Calculated properties

With scalar-relativistic LDA, we obtain for an isolated system of one neutral phosphorus atom and one neutral zirconium atom (lowest electronic state found, head-on collision, by centre-of-mass energy) (remark: not checked against measurements) a classical turning point at 1 eV of 1.660 Å, a classical turning point at 3 eV of 1.609 Å, a classical turning point at 10 eV of 1.479 Å, a classical turning point at 30 eV of 1.279 Å, a classical turning point at 100 eV of 1.021 Å and a classical turning point at 300 eV of 0.767 Å.
Calculations on Al2 Ge2 Sr3 [Immm] (r2SCAN structure, axes a < b < c) with r2SCAN with spin–orbit coupling yield a G/A (ballistic) across (111) of 0.220 ×10¹⁵ S/m².
With GGA-PBEsol, we obtain for Fe on C's site in C [Fd-3m] (neutral) (remark: from a small supercell, whose images affect the defect strongly) a radial distance R of the 4 nearest C atoms from Fe of 1.73 Å and a k_stretch(Fe–C) for the 4 nearest C atoms of 27.8 eV/Å².
Calculations on interstitial O in amorphous In-Ga-Zn oxide (In:Ga:Zn = 1:1:2) (at a site where it rests at charge 0 as a peroxide ion, with O bonded to Zn at 2.01 Å, In at 2.17 Å, and O bonded to Zn at 1.97 Å, In at 2.29 Å, Fermi level at the conduction band minimum, against ½O2) with HSE (remark: a learned potential made the glass; not checked against measurements, and a related check on crystals missed; one site in one model; includes a lasting rearrangement of the glass) yield an E_f (q = -2) of -1.29 eV.
With PBE0-D3(BJ)//ωB97X-D3(BJ), we obtain for the gas-phase dissociative ionization e⁻ + GeH3(NMe2) → GeH2(NMe2) + H⁺ + 2 e⁻ (remark: not checked against measurements) a thermodynamic energy threshold E_thr at 0 K of 16.83 eV.
With DD-RSH-CAM, we obtain for Cr_Al in Al1 As4 In3 [P-43m] (an ordered alloy) (remark: this method missed its lab check on levels) a zero-phonon line for electron capture in charge state 0 of 0.78 eV, a relaxation energy for electron capture in charge state 0 of 0.19 eV, an average vibrational quantum for electron capture by a centre of charge 0 of 22 meV, a Huang–Rhys factor (lower bound) for electron capture in the 0 charge state of 8.8, a classical barrier height E_b for radiationless electron capture at defect charge 0 of 0.44 eV and an emission peak energy for radiative electron capture in charge state 0 of 0.59 eV.
Calculations on P21/c ZrO2 with 18.8% of the cations replaced by Fe, charge-balanced by O vacancies at 4.69% site concentration (stress-free, one quasi-random Zr26Fe6O61 cell) with GGA-PBEsol (remark: not checked against measurements; an electronic state is unsure) yield a calculated VBM–CBM gap (counting any defect levels) of 0.45 eV.
Calculations on an O vacancy in amorphous InGaZnO4 (mean over sites) with HSE06 (relaxed in HSE06) + transition-state theory with r2SCAN prefactors (remark: a learned potential made the glass; not checked against measurements) yield a log10(rate/s⁻¹) at T = 100 °C, vacancy migration by the lowest-barrier single hop, charge +2 of 4.4, a log10(rate/s⁻¹) at T = 250 °C, vacancy migration by the lowest-barrier single hop, charge +2 of 6.9 and a log10(rate/s⁻¹) at T = 400 °C, vacancy migration by the lowest-barrier single hop, charge +2 of 8.3.
Calculations on the band of the wag of CH2 bonded to C and S (mixed with the rock of CH3 bonded to C; one mode per cell) at the reacting site after the step OH* + EtSH → SEt* + H2O on hydroxyl-terminated monoclinic HfO2(-111) with 2.3 terminal and 2.3 bridged OH per nm² (1.3 nm² cell) with r2SCAN+rVV10 (remark: not checked against measurements; the product may have lower forms) yield an infrared intensity per cell for polarization perpendicular to the surface of 4.8 km/mol.
Calculations on solid Sc(C5H5)3 (molecular crystal, space group P212121, 4 formula units per primitive cell, hypothetical packing copied from the Yb analogue) with r2SCAN-D4//rev-vdW-DF2 (remark: the same calculation in rev-vdW-DF2 missed its lab check on differences between like compounds; melting and decomposition are ignored; this method overstates metal-organics' vapor pressures, on average over tenfold) yield a log10 of the vapor pressure in Pa at 25 °C of -2.3, a log10 of the vapor pressure in Pa at 125 °C of 2.1, a log10 of the vapor pressure in Pa at 175 °C of 3.6, a log10 of the vapor pressure in Pa at 225 °C of 4.8 and a subl. temp. (VP = 1 mmHg) of 397 K.
With PBEsol (partly with r2SCAN force constants) + T-matrix and Boltzmann transport, we obtain for Mn on Al's site in wurtzite AlN [P63mc] (charge +2, 2 unpaired electrons, no free-carrier scattering, 1e20 defects/cm³, averaged over directions) (remark: the same calculation in r2SCAN missed its lab check on dopants that give free carriers; the defect's scattering is probably a little low; leaves out scattering by the defect's spin or reorientation) a κ_lat at 300 K with boundary scattering (L = 20 nm) of 27.3 W m-1 K-1, a κ_lat at 300 K with boundary scattering (L = 100 nm) of 57.4 W m-1 K-1 and a κ_lat at 300 K with boundary scattering (L = 1000 nm) of 106 W m-1 K-1.
With ωB97M-V//ωB97X-D3(BJ), we obtain for the electron-attachment-induced fragmentation of vapor-phase B(SiH3)Cl2 into B(SiH3)Cl⁻ and neutral Cl (remark: not checked against measurements; a ground state's spin is unsure) a thermodynamic energy threshold E_thr at 0 K of 4.28 eV.
Calculations on an isolated system of one neutral sulfur atom and one neutral zinc atom (lowest electronic state found, positive if the Zn end is positive) with scalar-relativistic r2SCAN yield a μ(R = 1.8 Å) of 4.52 D and a μ(R = 2 Å) of 5.02 D.
Calculations on a Hf atom (in C6H18HfN3; bonded to 3 N, and to O of the surface) of the adsorbed product of the step O-H* + Hf(NMe2)4 → O-Hf(NMe2)3* + HNMe2 on (0001)-oriented β-Si3N4 with surface concentrations of 6.0 × 10¹⁴ OH/cm² and 6.0 × 10¹⁴ NH/cm² (coverage 0.67 per nm²) with PBEsol ΔSCF on r2SCAN+rVV10 geometries (remark: not checked against measurements; the surface is metastable, as it has a lower form; the product may have lower forms; less sure for a transition metal in a compound) yield a Hf 4f7/2 binding energy shift relative to Hf bonded to 4 N in gas-phase Hf(NMe2)4 of 0.58 eV.
With HSE, we obtain for wurtzite Al0.75Sc0.25N with Zr on 12.5% of the cation sites and compensating vacancies on 4.17% of the cation sites (stress-free, one quasi-random Al28Sc12Zr6N48 cell) a static dielectric constant perpendicular to c at fixed strain of 10.08 and a clamped static relative permittivity along the c axis of 17.23.
With detailed balance with unit sticking on RPBE//rev-vdW-DF2, we obtain for AlF3 adsorbed on the Al-terminated Al3Ti(110) surface (remark: the same calculation in rev-vdW-DF2 missed its lab check on binding energies) a log10 of the thermal desorption rate constant k_des in s⁻¹ at 200 °C of 0.6, a log10 of the thermal desorption rate constant k_des in s⁻¹ at 300 °C of 3.3 and a log10 of the thermal desorption rate constant k_des in s⁻¹ at 400 °C of 5.3.